DFT results

## Ce2TaS6 (P21/c, monoclinic)
DFT-r2SCAN results
formation energy from the elements: -1.8 eV per atom